HSE06 on r2SCAN geometries gives an H atom (neighbours Ga at 1.55 Å (which has 3 O); nearest O at 2.48 and 2.49 Å) at an O vacancy with one H 3.9 Å away (charge 0; as H on metal; the missing O was bonded to 2 Ga and 1 Zn; the metals nearest to the vacant site are Zn at 1.4 Å, Ga at 1.9 Å, Ga at 2.3 Å, Zn at 3.1 Å and Zn at 3.7 Å) in amorphous mixed oxide of indium, gallium and zinc in the atomic proportions 1:3:2 (remark: a learned potential made the glass; this form is never the stable one in HSE06) a site-projected s spin magnetisation (PAW sphere) of 0.000 electrons.
r2SCAN+rVV10//rev-vdW-DF2 gives *AlH2(CH3) → *AlH(CH3) + *H on Ni2Al3(10-11) (Al-terminated) (remark: this method puts whole depositions too far uphill) an energy of reaction with all species adsorbed separately of 0.05 eV.
rev-vdW-DF2 gives atomic H on the (110) facet of RhAl terminated by both Al and Rh, precovered with 4.9 AlCl per square nanometre (simulation cell of 1.01 nm² in the surface plane) a nearest-neighbour H_ads–Rh_surf distance of 1.83 Å and a nearest-neighbour H_ads–Al_surf distance of 2.02 Å.
r2SCAN+rVV10 gives a surface As atom (bonded to 3 In, and to Si of the adsorbate; 0.4 Å below the adsorbate-free surface's top heavy atom) beside the adsorbed product of the step SiH3(NiPr2) → SiH3* + NiPr2* on bare InAs(110) (coverage 0.64 per nm²) (remark: the product may have lower forms) a shortest As–In bond of 2.63 Å, a largest bonded As–In distance of 2.81 Å and an As–Si(ads) bond length of 2.34 Å.